DFT results

InGaNAs(11-20) surface (space group R3m), slab thickness = 5.6 Å by DFT (PBEsol) → CBM depth below vacuum 4.62 eV
PbSnSSe (space group R3m), (11-20) surface, 4.2 Å film by r2SCAN meta-GGA (remark: doubtful: the cells may differ in a second way, such as a distortion that only some of them made, so their differences needn't come from the stated change) → CBM depth below vacuum 3.25 eV
RbLiPdF6(11-20) surface (space group P312), slab thickness = 7.9 Å by HSE12s → CBM depth below vacuum 7.44 eV
CdZn4S3Te2(100) surface (space group Imm2), slab thickness = 8.1 Å by HSE06 hybrid DFT → CBM depth below vacuum 3.46 eV